First-principles data

Crystal; Symmetry; Case; Functional; Result
GaCsS2-mC16; -; (001) surface plane, 11.0 Å thick layer; DFT (PBE); "mean distance to the nearest neighbour 2.601 Å; distance between the film's outermost nuclei 10.05 Å; shortest distance between two atoms 2.142 Å"
AgYSi; P-62m; (10-10) surface plane, 6.0 Å thick layer; DFT (PBEsol); "mean distance to the nearest neighbour 2.715 Å; distance between the film's outermost nuclei 4.873 Å; shortest distance between two atoms 2.641 Å"
NiCo2Si6; Immm; (100) surface plane, 3.8 Å thick layer; DFT (PBE); "mean distance to the nearest neighbour 2.298 Å; distance between the film's outermost nuclei 2.147 Å; shortest distance between two atoms 2.286 Å"
AlGa2In2As5; Cm; (010) surface plane, 8.2 Å thick layer; DFT (LDA); "mean distance to the nearest neighbour 2.460 Å; distance between the film's outermost nuclei 6.844 Å; shortest distance between two atoms 2.408 Å"
CdPt2Sr2; Immm; (100) surface plane, 4.5 Å thick layer; DFT (PBEsol); "mean distance to the nearest neighbour 2.795 Å; distance between the film's outermost nuclei 3.509 Å; shortest distance between two atoms 2.632 Å"
titania-II; -; (001) surface plane, 4.9 Å thick layer; DFT (PBEsol); "mean distance to the nearest neighbour 1.800 Å; distance between the film's outermost nuclei 3.972 Å; shortest distance between two atoms 1.794 Å"
WZ gallium(III) arsenide; -; (10-10) surface plane, 3.5 Å thick layer; DFT (PBEsol); "mean distance to the nearest neighbour 2.425 Å; distance between the film's outermost nuclei 1.837 Å; shortest distance between two atoms 2.425 Å"
Ru3Cu; Pm-3m; (111) surface plane, 4.3 Å thick layer; DFT (PBEsol); "mean distance to the nearest neighbour 2.533 Å; distance between the film's outermost nuclei 2.256 Å; shortest distance between two atoms 2.501 Å"
germanium oxide; -; (001)-oriented film, ca. 7 Å thick, outermost germanium exchanged for tin; DFT (PBEsol); "mean distance to the nearest neighbour 1.908 Å; height between the outermost atoms 6.252 Å; distance from a replaced site to the nearest atom of the rest of the film 1.960 Å"
SnSi2CGe2; Imm2; (100) surface plane, 5.8 Å thick layer; DFT (PBE); "mean distance to the nearest neighbour 2.112 Å; distance between the film's outermost nuclei 4.641 Å; shortest distance between two atoms 1.785 Å"
AlScMgO4; R3m; (11-20) surface plane, 4.9 Å thick layer; DFT (PBE); "mean distance to the nearest neighbour 1.908 Å; distance between the film's outermost nuclei 3.514 Å; shortest distance between two atoms 1.802 Å"
PdBeF6; R-3; (11-20) surface plane, 9.6 Å thick layer; DFT (PBE); "mean distance to the nearest neighbour 1.696 Å; distance between the film's outermost nuclei 11.73 Å; shortest distance between two atoms 1.520 Å"
TaMn2Al; Fm-3m; (110) surface, 6.3 Å film; DFT (PBEsol); "mean distance to the nearest neighbour 2.537 Å; distance between the film's outermost nuclei 4.339 Å; shortest distance between two atoms 2.519 Å"
In3PAs2; Imm2; (100) surface plane, 4.3 Å thick layer; DFT (PBEsol); "mean distance to the nearest neighbour 2.531 Å; distance between the film's outermost nuclei 2.793 Å; shortest distance between two atoms 2.485 Å"
WRuO4; P-421m; (001) surface, 5.7 Å film; DFT (PBEsol); "mean distance to the nearest neighbour 1.834 Å; distance between the film's outermost nuclei 4.664 Å; shortest distance between two atoms 1.804 Å"
Zn2SeTe; P3m1; (11-20) surface plane, 8.4 Å thick layer; DFT (r2SCAN); "mean distance to the nearest neighbour 2.454 Å; distance between the film's outermost nuclei 6.954 Å; shortest distance between two atoms 2.373 Å"
In4Ni; Ccce; (110) surface plane, 5.6 Å thick layer; DFT (PBE); "mean distance to the nearest neighbour 2.622 Å; distance between the film's outermost nuclei 3.318 Å; shortest distance between two atoms 2.461 Å"
SnPb2Se3; I4/mmm; (100) surface plane, 8.6 Å thick layer; DFT (r2SCAN); "mean distance to the nearest neighbour 2.848 Å; distance between the film's outermost nuclei 6.492 Å; shortest distance between two atoms 2.803 Å"
CoNiGeSi; P21; (100) surface, 13.7 Å film; DFT (PBE); "mean distance to the nearest neighbour 2.338 Å; distance between the film's outermost nuclei 12.52 Å; shortest distance between two atoms 2.285 Å"
zinc-blende InAs; F-43m; (110) surface, 6.6 Å film; DFT (PBE); "mean distance to the nearest neighbour 2.670 Å; distance between the film's outermost nuclei 4.875 Å; shortest distance between two atoms 2.654 Å"
zirconium diphosphide; Pnma; (010) surface plane, 5.3 Å thick layer; DFT (PBE); "mean distance to the nearest neighbour 2.348 Å; distance between the film's outermost nuclei 3.923 Å; shortest distance between two atoms 2.203 Å"
Ag7Ca2; Cmcm; (001) surface plane, 14.3 Å thick layer; DFT (PBE); "mean distance to the nearest neighbour 2.912 Å; distance between the film's outermost nuclei 11.96 Å; shortest distance between two atoms 2.761 Å"
AlGaInAs3; Imm2; (010) surface plane, 6.2 Å thick layer; DFT (PBEsol); "mean distance to the nearest neighbour 2.494 Å; distance between the film's outermost nuclei 4.721 Å; shortest distance between two atoms 2.451 Å"
MoNb2CN2; P-6m2; (11-20) surface plane, 7.4 Å thick layer; DFT (PBE); "mean distance to the nearest neighbour 2.119 Å; distance between the film's outermost nuclei 5.830 Å; shortest distance between two atoms 1.997 Å"
CoAuAs2S2; P21; (100) surface, 11.8 Å film; DFT (PBE); "mean distance to the nearest neighbour 2.341 Å; distance between the film's outermost nuclei 10.26 Å; shortest distance between two atoms 2.199 Å"
PtNiGe2; Pmc21; (010) surface, 11.9 Å film; DFT (LDA); "mean distance to the nearest neighbour 2.368 Å; distance between the film's outermost nuclei 10.39 Å; shortest distance between two atoms 2.334 Å"
Sn2SeTe; R-3m; (11-20) surface plane, 8.7 Å thick layer; DFT (PBEsol); "mean distance to the nearest neighbour 2.823 Å; distance between the film's outermost nuclei 6.644 Å; shortest distance between two atoms 2.772 Å"
6H-cadmium(II) iodide; P-3m1; 2D form, 2 ML; PBE+D3(BJ); "mean distance to the nearest neighbour 3.000 Å; height between the outermost atoms 10.32 Å; mean spacing of the layers 6.847 Å"
zirconium pentatelluride; Cmcm; 2D form, 2 ML; PBE+D3(BJ); "mean distance to the nearest neighbour 2.892 Å; height between the outermost atoms 12.43 Å; mean spacing of the layers 7.159 Å"
ZnMgSSe; P3m1; (11-20) surface plane, 8.1 Å thick layer; DFT (PBE); "mean distance to the nearest neighbour 2.383 Å; distance between the film's outermost nuclei 6.748 Å; shortest distance between two atoms 2.288 Å"
GaMnNi2; I4/mmm; (100) surface plane, 5.6 Å thick layer; DFT (PBEsol); "mean distance to the nearest neighbour 2.439 Å; distance between the film's outermost nuclei 3.942 Å; shortest distance between two atoms 2.360 Å"
Bi4Se3Te3; P2/m; 2D form, 2 ML; PBE+D3(BJ); "mean distance to the nearest neighbour 2.960 Å; height between the outermost atoms 17.27 Å; mean spacing of the layers 9.864 Å"